1. orthorhombic SrHfO3 (strontium hafnate) (#63): HSE06 calculated band gap 4.65 eV; vs experiment: SrHfO3 (cubic perovskite, Pm-3m): band gap = 6.1 eV
2. tetragonal LaIrGa3 (#107): HSE06 bulk elastic modulus 91 GPa